compound  space group  case  functional  remark  result
SiO₂/4H-SiC (polar faces, model 4)  -  O atom (bonded to 1 H at 1.01 Å and 2 Si at 1.76 to 1.77 Å; 3.2 Å from the defect's centre; 0.9 Å into the amorphous SiO2 from the interface at the Si face (0001) of 4H-SiC) at a regular C-C bond (charge +2; 1.2 Å into the 4H-SiC from the interface at the Si face (0001) of 4H-SiC) in a stack  r2SCAN ΔSCF on HSE06 geometries  atoms' shifts narrowly missed their lab check; one small model of the interface; a bond of the stack has broken  O 1s CLS vs. mean BE inside defect-free a-SiO₂ 2.58 eV
amorphous InGaZnO₄  -  O atom (bonded to 2 In and 2 Zn; 3.19 Å from the defect) at an O vacancy (charge +2; the missing O was bonded to 1 In and 2 Ga; nearest metals Ga at 1.9 Å, Ga at 2.2 Å, In at 2.3 Å, Zn at 2.8 Å and Zn at 2.9 Å)  LAK on r2SCAN geometries  such values missed their lab check; a learned potential made the glass  ¹⁷O C_Q 2.23 MHz
180° domain wall on (100) in ferroelectric orthorhombic Pca2_1 Hf₀.₅Zr₀.₅O₂ with Ta substituted for Hf at the wall  -  with the tetragonal pattern reversed and the polar layers in register, cations ordered in planes that alternate along c, charge +1, defect at (0, 0, 0) of the non-polar parent's cell, one defect per 51 Å² of wall, wall moving with oxygen crossing the cation plane  r2SCAN on r2SCAN+rVV10 geometries  not checked against measurements  total barrier to moving the same area of domain wall with no defect present 0.105 eV
a-In-Zn-O (cation ratio In:Zn = 1:3)  -  Zn atom (with a share of the trapped electrons; neighbours O at 2.00, 2.01 and 2.28 Å; nearest metal Zn at 2.59 Å; 1.69 Å from the defect) at an O vacancy (charge 0; the missing O was bonded to 1 In and 3 Zn; nearest metals Zn at 1.7 Å, Zn at 1.9 Å, In at 2.2 Å, Zn at 2.4 Å and Zn at 3.1 Å)  HSE06 ΔSCF on r2SCAN geometries  not checked against measurements; a learned potential made the glass; it may ionize in a larger cell  Zn 2p core-level binding energy shift relative to the Zn average in the defect-free film -0.13 eV
subsurface O interstitial in RhAl(110) (Al/Rh termination)  -  O coverage 5.3 atoms/nm² (4 per cell), most weakly bound atom at its most stable site 2.15–4.3 Å below the surface, the rest staying adsorbed  rev-vdW-DF2  -  O height above the topmost atoms of the clean surface -3.13 Å; shortest O–Al distance 1.81 Å; shortest O–Rh distance 2.05 Å; minimum separation between this O and the remaining O adatoms 4.81 Å; net charge on oxygen (Bader partitioning) -1.45 e
Fe  No. 229  diffusion of interstitial N, ferromagnetic phase, in N₂ at P = 1 bar, infinite-dilution behavior and no compound precipitation assumed  PBEsol + harmonic transition-state theory on rescaled RPBE geometries and vibrations  the same calculation in RPBE missed its lab check on diffusivities  log₁₀[Φ/(atoms m⁻¹ s⁻¹)] at 100 °C 9.4; log₁₀[Φ/(atoms m⁻¹ s⁻¹)] at 400 °C 13.3; log₁₀[Φ/(atoms m⁻¹ s⁻¹)] at 800 °C 15.1
t-Hf₀.₅Zr₀.₅O₂ (space group P42/nmc) with 12.5% Nb on the cation sublattice and 3.12% compensating cation vacancies per cation site  -  fully relaxed, single Zr₁₄Hf₁₃Nb₄O₆₄ SQS  r2SCAN+rVV10  this method missed its lab check; the tetragonal cell is distorted, and is tetragonal only on average; linear only in small fields  ε_r^S (static, mean) 44.9; minimum principal value of the static relative permittivity tensor at fixed strain 20.8; middle principal static relative permittivity at fixed strain 55.0; highest principal static k value at fixed strain 58.9
P21/c Hf₀.₅Zr₀.₅O₂ with 12.5% of the cations replaced by Al and 12.5% by Ta  -  fully relaxed, single Hf₁₂Zr₁₂Al₄Ta₄O₆₄ SQS  r2SCAN+rVV10  not checked against measurements  calculated E_g (counting any defect levels) 3.87 eV
CO₂(a) → CO(a) + O(a) on the Si-terminated (101̄2) face of TaSi₂  -  -  r2SCAN+rVV10//rev-vdW-DF2  not checked against measurements; the surface itself rearranges  reaction energy for separately adsorbed reactants and products -1.47 eV
a-SiO₂ with 4.1 OH/nm²  -  reaction O-H* + O-Hf(C5H5)(NMe2)2* → (O)2Hf(C5H5)(NMe2)* + HNMe2 (later ligand exchange; following O-H* + HfCp(NMe2)3 → O-Hf(C5H5)(NMe2)2* + HNMe2; the grafted Hf is bonded to one O of the surface), A = 1.45 nm² per surface cell  RPBE//r2SCAN+rVV10  r2SCAN+rVV10 missed its lab check on barriers; one patch of a glass that a learned potential made  forward activation energy 0.48 eV; E_a,rev (from adsorbed products) 0.46 eV; overall barrier height, largest energy difference between any state and a later, higher one, counting desorption 0.48 eV
gas-phase dissociation SnH2Et → SnHEt + H  -  -  CCSD(T)//ωB97X-D3(BJ)  not checked against measurements  BDE(0 K) 2.00 eV
a-TiO₂ (4.1 OH/nm²)  -  reaction [C4H9S]* + Ti(NMe2)4 → NMe2* + [C4H9S]Ti(NMe2)3 (Ti(NMe2)4 = tetrakis(dimethylamido)titanium) at a full inhibitor layer of butanethiol (bound by BuSH + OH* → C4H9S* + H2O; 2.7 per nm²), cell footprint 1.46 nm², gas pressure set to 10 Pa  transition-state theory on optB88-vdW//r2SCAN+rVV10  not checked against measurements; in the adsorbed product the ligand only bridges to the surface; no saddle was found; one patch of a glass that a learned potential made; the products lie above the transition state; with estimated vibrations  log10 of the net rate per site in s⁻¹ at 150 °C, for this reaction in the absence of competing ones -0.6; log10 of the net rate per site in s⁻¹ at 250 °C, for this reaction in the absence of competing ones 0.2; log10 of the net rate per site in s⁻¹ at 350 °C, for this reaction in the absence of competing ones 0.7